First-principles data

MACE-MPA-0 (machine-learned potential) run on TaMoC2 [P-6m2] finished: K0 = 361 GPa
SevenNet-l3i5 (machine-learned potential) run on SnHfSi2O8 [P-1] finished: K0 = 208 GPa
MACE-MPA-0 (machine-learned potential) run on In3AlGa2P2As4 [C222] finished: K0 = 63 GPa
DFT-PBE run on CdSnO3 [C2/m] finished: K0 = 64 GPa; vs expt.: CdSnO3 (phase not stated): bulk modulus 185 GPa